We ran DFT-PBEsol on Cu3Co (R-3m, no. 166) and found that its atomic volume is 11.1 Å³/atom.
When ordered In0.25Ga0.25Al0.5Sb (Cm, no. 8) (-0.5% uniaxial strain along [001]) is calculated with TPSS, the computed direct gap Eg,dir is 0.610 eV.